DFT results

Formula; Symmetry; Theory; ⟨dNN⟩ (Nb site, 4-fold coordination) [Å]
HfNbSi4C6; Cm; r2SCAN; 2.099
La2Nb2O7; C2/m; r2SCAN; 1.948